Computed values

[DFT (PBEsol)] one adsorbed Na atom on the bare (110) surface of InAs (remark: the same calculation in r2SCAN+rVV10 missed its lab check on metal adatoms): E_ad, free-atom reference (negative for exothermic adsorption) = -1.526 eV
[hybrid DFT (HSE06)] HfZrO4 (space group Pc), Al_Zr–N_O complex, polar orthorhombic phase, Hf and Zr in alternate (001) planes, charge +3, spin 1/2, on the O site with 1 Hf and 2 Zr at a mean 2.11 Å, about C1 symmetry, nucleus: O with 1 N at 1.32 Å, 1 Zr at 2.17 Å and 1 Hf at 2.51 Å, 1.32 Å from the atom with the most spin: smallest-magnitude principal value of the ¹⁷O hyperfine tensor = 16.3 MHz, principal component of A(¹⁷O) with the second-largest magnitude = 18.5 MHz, ¹⁷O HFC principal value A_ii (greatest in magnitude) = -105 MHz, core spin-polarisation contribution to A_iso(¹⁷O) = 32.4 MHz
[rev-vdW-DF2//r2SCAN+rVV10] bare cubic TaN(100), distorted, reaction MoO2Cl2 → MoO2Cl* + Cl* (dissociative adsorption), 1.54 nm² cell (remark: r2SCAN+rVV10 missed its lab check on barriers; its electronic state is in doubt; other bonds change too; the ideal slab's distortion is peculiar to this cell; the saddle may be that of another motion): activation energy from the adsorbed state = 0.94 eV, TS energy vs. separated reactants = -4.88 eV, reverse activation barrier E_a(rev) = 0.02 eV
[rev-vdW-DF2//r2SCAN+rVV10] β-Si3N4(0001) with 6.0 × 10^14 cm⁻² NH2 and 6.0 × 10^14 cm⁻² NH, etch step (*N)SiF3 + HF(g) + H2O(g) → *NH + H2O(g) + SiF4(g) (HF breaking the last Si-N back bond, with H2O as the proton's relay; once the site has reacted with 2 HF; the site also has a dative bond), surface unit cell of 1.50 nm² (remark: not checked against measurements; the reference surface relaxed to a lower form): ΔE_r from isolated reactants to desorbed products = -0.59 eV, ΔE from separated reactants to adsorbed products, prior to desorption = -1.83 eV, E_des of both gaseous products = 1.24 eV
[rev-vdW-DF2] surface reaction cyclo[CCHCH(O)CHCH](a) → CHCCHCHCHO(a) on the Pt(111) facet: transition-state C–C bond length for the bond being broken = 2.31 angstrom, rigid-slab imaginary frequency at the first-order saddle point, given as a positive number = 321 cm-1, net atomic Bader charges summed over the adsorbate in the transition state = -0.19 e, zero-point energy correction to the forward activation energy = -0.10 eV
[RPBE//r2SCAN+rVV10] hydroxylated m-HfO2(-111), OH_t = 2.3 nm⁻² and OH_br = 2.3 nm⁻² (t = terminal, br = bridging), reaction O-H* + WCl5 → O-WCl4* + HCl (first ligand exchange), surface cell area 1.31 nm² (remark: not checked against measurements; a surface atom is also pulled from its site): energy of the separated products relative to the separated reactants, at the best site found = -0.72 eV
[ωB97M-V/SMD//B3LYP-D4] the third transition state in the aqueous oxidation of the Ge-Si bond of Ge(SiH3)3-SiH3 (a cluster model of SiGe) by H2O2 with NH3, 3 further explicit waters, etchant at 1 mol/L, its parts already together, multistep oxidation; at this point: Ge-O forms and O-O breaks: IAO partial charge of the central Ge = -0.57 e, IAO charge on the leaving Si = 1.02 e, Wiberg bond index of the forming Ge–O bond = 0.09
[r2SCAN with HSE06 band edges] alpha-Ga2O3, Co_Ga center (remark: this method missed its lab check on levels): ZPL energy for electron capture by the +1 charge state = 3.11 eV, reorganisation energy λ for electron capture by a centre of charge +1 = 0.68 eV, average phonon energy for electron capture in charge state +1 = 70 meV, lower bound on the electron–phonon coupling strength (Huang–Rhys S) for electron capture at defect charge +1 = 9.8, classical ΔE_b for nonradiative electron capture at charge +1 = 2.16 eV, emission FWHM at 300 K for electron capture in charge state +1 = 0.55 eV
[HSE06 ΔSCF on r2SCAN+rVV10 geometries] La2O3(0001) (hexagonal, hydroxylated, 10.0 OH/nm²), O atom (bonded to C, and to La of the surface; accepting an H bond from O) of intact adsorbed HCOOH, at a coverage of 0.83/nm² (remark: not checked against measurements; one of several forms of this termination; the surface is metastable, as it has a lower form; at best metastable, as a reacted form is lower; a bond of the surface opens; a little less sure, as it converged slowly): chemical shift ΔE_b of the oxygen 1s binding energy relative to oxygen bonded to carbon in HCOOH vapour = -4.50 eV
[RPBE//r2SCAN+rVV10] hydroxylated MgO(111) (13.1 bridging OH/nm²) after OH → Br exchange at 6.6 sites per nm², removal of one surface atom as MgBr2(g), surface unit cell of 0.92 nm² (remark: not checked against measurements; a rebuilt layer, which a real surface needn't reach; an upper bound): minimum removal energy over the sites sampled, any ligands coming from the surface = 0.90 eV
[r2SCAN on HSE06 geometries] wurtzite AlN, Ge_Al–V_N complex, charge -3, spin 1/2, about Cs symmetry, nucleus: N with 4 Al at 1.88 to 1.92 Å, 3.76 Å from the atom with the most spin, mean of 2 alike (remark: in a test radical the isotropic part was over 25% off the all-electron value): isotropic ¹⁴N hfcc = 12.1 MHz, axial part b of the ¹⁴N hyperfine interaction (A∥ = a_iso + 2b) = 1.74 MHz
[HISS] interstitial O in non-crystalline In-Ga oxide of metal ratio In:Ga = 1:1, where, in charge state 0, a peroxide bond joins an O lying 2.00 Å from Ga and 2.16 Å from In to an O lying 2.22, 2.34 and 2.53 Å from three In atoms (remark: a learned potential made the glass; not checked against measurements, and a related check on crystals missed; one site in one model; includes a lasting rearrangement of the glass): trap depth E_c − E_t (0/2-) = 1.73 eV, trap level E_t − E_v (0/2-) = 1.99 eV
[PBEsol ΔSCF on r2SCAN geometries] ZB GaAs, Be_Ga–V_As complex, charge 0, atom: As with 1 Be at 2.21 Å and 3 Ga at 2.45 to 2.46 Å, 2.2 Å from the defect (remark: such values missed their lab check; one k-point can split like atoms by about 0.3 eV): As 3d XPS chemical shift relative to the defect-free host = -0.16 eV
[G0W0@ωB97X-D3(BJ)//ωB97X-D3(BJ)] gaseous SiH2(OEt), name: ethoxodihydridosilicon (remark: not checked against measurements): binding energy of occupied level 1 counted down from the HOMO, degenerate levels counted once = 8.2 eV, binding energy of occupied level 2 counted down from the HOMO, degenerate levels counted once = 11.2 eV, binding energy of occupied level 3 counted down from the HOMO, degenerate levels counted once = 11.6 eV, binding energy of occupied level 4 counted down from the HOMO, degenerate levels counted once = 12.0 eV, binding energy of occupied level 5 counted down from the HOMO, degenerate levels counted once = 12.6 eV, binding energy of occupied level 6 counted down from the HOMO, degenerate levels counted once = 13.8 eV
[r2SCAN+rVV10] Mo(110) surface with a 1/2 ML (2×1) oxygen overlayer in threefold sites, surface Mo atom (bonded to 2 O and 10 Mo, and to O of the adsorbate; 1.0 Å below the adsorbate-free surface's top heavy atom) beside reacted Ti(OiPr)4 (split into C9H21O3Ti (on Mo and O) and C3H7O (on Mo)), at a coverage of 0.55/nm² (remark: other products may be lower): d_min(Mo–O) = 2.04 angstrom, maximum Mo–O bond length = 2.23 angstrom, shortest Mo–Mo bond = 2.68 angstrom, d_max(Mo–Mo) = 3.20 angstrom, molybdenum–oxygen bond distance to the adsorbate = 2.22 angstrom
[rev-vdW-DF2] bare Ir(111), band of the antisymmetric deformation of CH3 bonded to Ir (mixed with the umbrella of CH3 bonded to N; antisymmetric deformation of CH3 bonded to Si; 2 modes per cell) at the reacting site after the step SiMe3* → SiMe2* + Me* (earlier: SiMe3(NMe2) dissociates at its bond to NMe2), 1.0 nm² cell (remark: such values missed their lab check in r2SCAN+rVV10; the product may have lower forms): harmonic band position averaged over modes with intensities as weights = 1390 cm-1
[DFT (r2SCAN)] C diffusion along the Σ27 (115)[1-10] symmetric tilt grain boundary in fcc Cu (remark: this method missed its lab check): total activation energy for diffusion along [1-10] = 0.40 eV, total activation energy for diffusion along [55-2] = 1.50 eV, activation energy difference relative to bulk diffusion, along the easiest direction = -0.76 eV, Q_gb,min − Q_bulk + E_seg = -1.31 eV
[r2SCAN+rVV10] CoSi2(111) (Si/Co/Si trilayer termination) + 16.4 Cl/nm² (adsorbed on the bare surface), reaction 1/2 Cl2(g) → Cl(surface), surface unit cell of 1.10 nm² (remark: not checked against measurements; a rebuilt layer, which a real surface needn't reach; r2SCAN+rVV10's magnetism here may be an artefact): mean ΔE_rxn from zero up to this coverage = -1.67 eV, mean energy change of the reaction on going from 12.8 nm⁻² to this coverage = -0.90 eV
[PBEsol on r2SCAN geometries] HfC (space group Fm-3m), Co_i diffusion (remark: not checked against measurements): migration energy for three-dimensional diffusion = 0.80 eV, solution energy at the highest saddle point, relative to bulk Co = 6.57 eV
[hybrid DFT (HSE06)] antiferrodistortive SrTiO3, Ag_Ti center, total spin moment of 1 μB in the 0 charge state and 2 μB in the -1 charge state (remark: one charge is never the lowest (negative U); the carrier changes its orbital on the way; depends on the cell's size; may include a distortion of the host itself; from an extrapolated curve; such barriers missed their lab check, and real ones can be far lower): hole capture barrier E_b (classical, CCD, initial charge state q = -1) = 0.00 eV
[TASK] interstitial oxygen near the interfaces of SiO2 with the two polar faces of GaN, 5.1 Å into the GaN from interface 2, the N face, (000-1), of GaN against SiO2, bonded to 4 Ga at charge +2, bonded to 3 Ga at charge -2 (remark: one site in one model; the same calculation in HSE06 missed its lab check): effective correlation energy U_eff at charge state -1 = -1.20 eV
[HSE06 on r2SCAN geometries] amorphous In-Ga-Zn oxide (In:Ga:Zn = 2:3:1), O atom (bonded to 1 In and 2 Ga at 1.88 to 2.08 Å), defect-free, quenched sample 4 (remark: such values missed their lab check; a learned potential made the glass): ¹⁷O quadrupolar coupling constant C_Q = 5.37 MHz
[r2SCAN+rVV10] an O vacancy with added 2 H near the interface of amorphous SiO2 on monolayer MoS2, 1.8 Å into the amorphous SiO2 from interface 1 (remark: one site in one model; shallow levels aren't counted): equilibrium defect charge for any Fermi-level position within the band gap of monolayer MoS2 = 0.00 e
[hybrid DFT (HSE06)] MgZn7Se8 (space group F-43m), B_Se center, ordered alloy, 16e site, 4 Zn neighbours at a mean 2.47 Å: shortest B–Se separation, defect charge +3 = 1.99 angstrom, B off-site displacement, q = +3 = 2.46 angstrom, shortest B–Se separation, defect charge +1 = 2.07 angstrom, B off-site displacement, q = +1 = 1.21 angstrom, shortest B–Zn separation, defect charge 0 = 2.05 angstrom, B off-site displacement, q = 0 = 0.55 angstrom